| compound | space group | system | theory | minimum optical phonon frequency ω_min at the Γ point (imaginary modes negative) [cm-1] |
|---|---|---|---|---|
| Cu-Ag-Pd compound CuAg₂Pd | I4/mmm, tetragonal | - | DFT (PBEsol) | 123.5 |
| HgCd₂SeTe₂ | Cm, monoclinic | - | PET-OMat-S (machine-learned potential) | 27.04 |
| sodium zinc arsenide (Na₄ZnAs₂) | R3̄m, rhombohedral | biaxial ε∥ = -0.8%, (0001) plane | HSE06 hybrid DFT | 39.04 |
| Ti-Rh compound TiRh₂ | Cmmm, orthorhombic | biaxial ε∥ = -0.5%, (001) plane | DFT (PBEsol) | 104.4 |